Computed values

monoclinic ZrO2 (P21/c), Os on Zr's site, charge +3, spin 1/2, about C1 symmetry, nucleus: O with 1 Os at 1.94 Å and 3 Zr at 2.25 to 2.41 Å, 1.94 Å from the atom with the most spin / HSE06 hybrid DFT / site-projected net spin of p character (PAW sphere): 0.032 electrons
rutile (titania), Tc_Ti, total magnetic moment 3 μB for q = 0 and 2 μB for q = -1 / r²SCAN + one-dimensional multiphonon theory with HSE06 coupling (remark: one charge would lose its carrier to a band; depends on the cell's size; from an extrapolated curve; such values missed their lab check badly, and real capture can be far faster) / electron trapping cross-section at 300 K, direct multiphonon mechanism, trap charge 0 before capture: 4.2e-17 cm²
a-InGaO (In:Ga = 1:1), O atom (bonded to 2 In and 1 Ga; 3.42 Å from the defect) at an O vacancy (charge 0; the missing O was bonded to 3 In and 1 Ga; nearest metals In at 1.6 Å, In at 2.0 Å, Ga at 2.4 Å, In at 2.4 Å and In at 3.7 Å) / r2SCAN meta-GGA (remark: not checked against measurements; a learned potential made the glass; with the core hole its sign may differ) / initial-state contribution to the O 1s binding energy shift from the average over O atoms in the defect-free film: -0.34 eV / change in the atom's initial-state O 1s binding energy on introducing the defect: -0.17 eV
a-GaZnO (Ga:Zn = 2:1), Ga atom (with a share of the trapped electrons; neighbours O at 1.89, 1.90 and 2.06 Å; nearest metal Ga at 2.43 Å; 1.8 Å from the defect) at an O vacancy (charge 0; the missing O was bonded to 3 Ga; nearest metals Ga at 1.3 Å, Ga at 1.8 Å, Ga at 2.9 Å, Zn at 3.4 Å and Ga at 3.5 Å) / r2SCAN meta-GGA (remark: not checked against measurements; a learned potential made the glass; includes a lasting rearrangement of the glass; with the core hole its sign may differ) / initial-state contribution to the Ga 1s binding energy shift from the average over Ga atoms in the defect-free film: -0.03 eV / change in the atom's initial-state Ga 1s binding energy on introducing the defect: -0.08 eV
Rh(acac)3 adsorbed on Rh(211) precovered with 11.2 B per nm², 1.78 nm² cell, acac: acetylacetonate / r²SCAN+rVV10//rev-vdW-DF2 (remark: the same calculation in rev-vdW-DF2 missed its lab check on clean surfaces; the surface itself rearranges; the clean surface was searched harder than the layer; the slab's lower magnetic state isn't used) / coverage-induced change in adsorption energy from the clean surface (positive if weaker): 0.35 eV
amorphous In-Ga-Zn-O (In:Ga:Zn = 1:4:1), O atom (bonded to 1 In, 1 Ga and 1 Zn at 1.82 to 2.08 Å), no defects, quench #8 / r2SCAN meta-GGA (remark: such values missed their lab check; a learned potential made the glass) / ¹⁷O quadrupole coupling constant (C_Q): 4.83 MHz / EFG tensor asymmetry: 0.43
SnCl4 on a distorted clean cubic TaN(100) surface, intact molecule, surface coverage 0.65 nm^-2 / rev-vdW-DF2 (remark: the same calculation in r2SCAN+rVV10 missed its lab check; partly dissociated, with a bond stretched by over 18%; the thin slab distorts; the surface is metastable, as it has a lower form; at best metastable, as a reacted form is lower in r2SCAN+rVV10) / adsorption energy E_ads (negative = exothermic): -6.25 eV
Mo2C (dimolybdenum carbide) (Pbcn), niobium diffusion via vacancies, substituting for Mo, with an Mo vacancy partner, cell setting a < c < b, rich conditions bounded by the elemental phases or by spontaneous vacancy formation, other compounds neglected / optB86b-vdW on r²SCAN geometries (remark: the same calculation in r2SCAN missed its lab check; diffusion in real samples may be far faster) / Ea for diffusion, equilibrium cv, Mo-rich: 5.33 eV / Ea for diffusion, equilibrium cv, C-rich: 5.05 eV
ferroelectric lithium tantalate, Pt_i / r²SCAN with HSE06 band edges (remark: a lower state may be missing; spin-orbit coupling matters here, and is left out; less sure for a partly filled d or f shell; the host's gap is unsure) / (0/2−) transition level above the valence band: 4.75 eV / (0/2−) transition level below the conduction band: 0.69 eV
zinc-blende Si0.5Ge0.5, H_i-Sn_Ge, an ordered alloy, charge 0, spin 1/2, about C3v symmetry, nucleus: H with 1 Si at 1.56 Å, part of the defect, 4.41 Å from the atom with the most spin / PBEsol on HSE06 geometries (remark: this charge is never the stable one; sensitive to the k-mesh) / spin density integrated over the atom's Voronoi cell: 0.022 electrons
film of SiO2 on (001) Si0.5Ge0.5 fully strained to Si, Si atom (bonded to 1 O at 1.66 Å, 2 Si at 2.36 to 2.61 Å and 1 Ge at 2.40 Å; 1.4 Å from the defect's centre; 0.8 Å into the Si0.5Ge0.5 from the interface) at an O vacancy (charge 0; 0.4 Å into the Si0.5Ge0.5 from the interface) in a stack / PBEsol ΔSCF on HSE06 geometries (remark: atoms' shifts narrowly missed their lab check; one small model of the interface; the alloy is an ordered stand-in; the frozen core made Si's shifts 12% too large in test molecules) / EB(Si 2p) − ⟨EB⟩(Si 2p inside defect-free Si0.5Ge0.5): 1.02 eV / initial-state component of the Si 2p binding-energy shift, referenced to the average peak position inside the pristine Si0.5Ge0.5: 0.82 eV / final-state shift ΔE_fin(Si 2p) relative to the defect-free Si0.5Ge0.5 interior mean: 0.20 eV
an O vacancy with added 2 H near the interface of La-doped HfO2/SiO2 on Si(001), 0.2 Å into the amorphous HfO2 from interface 2, the first interface of SiO2 with HfO2 / HSE06 hybrid DFT (remark: one site in one model; includes a wider rearrangement of the stack; a lower structure may be missing; not checked against measurements) / total binding energy with respect to 2 isolated H atoms (positive = stable), with the charge state held at +2: 4.18 eV / E_bind (positive = bound) referenced to 2 H atoms in vacuum, EF = (E_VBM + E_CBM)/2 of Si: 4.18 eV / Eb(2 H), free-atom reference, positive if bound, EF at EC(Si): 4.50 eV
the transition state of the gas-phase protolysis Mo(CH2CHCH2)Cp(CO)2 + HN(CH3)2 → Mo(N(CH3)2)Cp(CO)2 + CH3CHCH2, singlet path / ωB97X-D3(BJ) / magnitude of the imaginary wavenumber: 1065 1/cm / Hirshfeld partial charge summed over the first reactant's atoms: 0.03 e
SnSSe (S-Sn-Se from the bottom) on SnS2 bilayer as its top layer slides from the AbC AbC into the AbC BcA stacking, anion positions in capital letters, lowest plane first, strained to remove the lattice mismatch / DFT-LDA (remark: not checked against measurements; the LDA lacks long-range dispersion) / interlayer binding energy in AbC AbC stacking: 11.67 meV/Å²
monoclinic hafnia (P2_1/c), Ti_Hf-F_O, 3-fold Hf-coordinated O site, mean distance 2.08 Å, total magnetic moment 1 μB for q = 0 and 2 μB for q = -1 / r2SCAN meta-GGA (remark: such energies were too low in their lab check) / vertical electron photoionization energy of the defect in charge state -1: 1.29 eV
the aqueous cleavage of the Si-Si bond of Si(SiH3)F2-SiH3 (a cluster model of silicon) by HF2⁻, 4 further explicit waters, etchant at 1 mol/L, associative path / ωB97M-V/C-PCM//B3LYP-D4 (remark: this method missed its lab check) / Gibbs energy ΔG of the post-reactive complex relative to the reactants at infinite separation (25 °C): -137.9 kJ mol⁻¹